First-principles data

Ni7AlSi2 (I4/mmm) was studied in DFT (r2SCAN), where its EFG tensor eigenvalue Vzz for Al equals -0.50 ×10²¹ V/m², its asymmetry parameter of the electric field gradient at Al equals 0.00, its magnitude of e²qQ/h at the Al site equals 1.77 MHz, its max. NQR freq. (Al) equals 0.531 MHz, its EFG tensor eigenvalue Vzz for Si equals 0.39 ×10²¹ V/m² and its asymmetry parameter of the electric field gradient at Si equals 0.00.
Ba3Ag4In2 (C2/m) was studied in DFT (r2SCAN), where its EFG tensor eigenvalue Vzz for In equals 8.88 ×10²¹ V/m², its asymmetry parameter of the electric field gradient at In equals 0.40, its magnitude of e²qQ/h at the In site equals 166 MHz and its max. NQR freq. (In) equals 27.3 MHz.
Within r²SCAN+U, CsFe3(SeO3)2F6 (P-3m1, no. 164) is found to have an EFG tensor eigenvalue Vzz for O of 13.5 ×10²¹ V/m², an asymmetry parameter of the electric field gradient at O of 0.27, a magnitude of e²qQ/h at the O site of 8.38 MHz, a max. NQR freq. (O) of 2.48 MHz, an EFG tensor eigenvalue Vzz for F of 11.8 ×10²¹ V/m² and an asymmetry parameter of the electric field gradient at F of 0.07.
Ca2CuNSe (P4/mmm, no. 123) was studied in DFT (r2SCAN), where its EFG tensor eigenvalue Vzz for Ca equals -7.41 ×10²¹ V/m², its asymmetry parameter of the electric field gradient at Ca equals 0.12, its magnitude of e²qQ/h at the Ca site equals 7.31 MHz, its max. NQR freq. (Ca) equals 1.56 MHz, its EFG tensor eigenvalue Vzz for Cu equals -11.0 ×10²¹ V/m² and its asymmetry parameter of the electric field gradient at Cu equals 0.00.
Within r²SCAN+rVV10, PBr5 (Pbcm) is found to have an EFG tensor eigenvalue Vzz for P of -0.34 ×10²¹ V/m² and an asymmetry parameter of the electric field gradient at P of 0.75.
Within r²SCAN+rVV10, C12H10CrO6 (P2_1, no. 4) is found to have an EFG tensor eigenvalue Vzz for Cr of 2.83 ×10²¹ V/m², an asymmetry parameter of the electric field gradient at Cr of 0.44, a magnitude of e²qQ/h at the Cr site of 10.3 MHz and a max. NQR freq. (Cr) of 5.29 MHz.
TiAu4Al (Cmmm, no. 65) was studied in DFT (r2SCAN), where its EFG tensor eigenvalue Vzz for Ti equals -3.20 ×10²¹ V/m², its asymmetry parameter of the electric field gradient at Ti equals 0.02, its magnitude of e²qQ/h at the Ti site equals 19.1 MHz, its max. NQR freq. (Ti) equals 4.10 MHz, its EFG tensor eigenvalue Vzz for Al equals 0.28 ×10²¹ V/m² and its asymmetry parameter of the electric field gradient at Al equals 0.70.
Ag2Ga2Sn (C2/m, no. 12) was studied in DFT (r2SCAN), where its EFG tensor eigenvalue Vzz for Sn equals -18.2 ×10²¹ V/m² and its asymmetry parameter of the electric field gradient at Sn equals 0.30.